DFT results

crystal, symmetry, method, electronic DOS at the Fermi energy [per eV per atom]
intermetallic HfRh5Zn4, P4/mmm, DFT-r2SCAN, 0.37
samarium aluminum germanide Sm2Al3Ge4, Cmce, DFT-r2SCAN, 0.23
intermetallic NbAuGa2, P4/mmm, DFT-r2SCAN, 0.27
SrPdSn2Ge, I4mm, DFT-r2SCAN, 0.30
intermetallic FeRh9Zn2, P4/mmm, DFT-r2SCAN, 1.00
sodium cerium gold phosphide NaCeAu2P2, P-3m1, DFT-r2SCAN, 0.068
Mg2AlSi2, P4/mbm, DFT-r2SCAN, 0.29
intermetallic La8IrIn3, P6_3mc, DFT-r2SCAN, 0.38
cerium platinum silicide CePt3Si, P4mm, DFT-r2SCAN, 0.83
intermetallic Sc3Au2Hg3, P-62m, DFT-r2SCAN, 0.70
intermetallic NbPt3Al2, P4/mmm, DFT-r2SCAN, 0.46
indium titanium selenide InTiSe2, R3m, DFT-r2SCAN, 0.58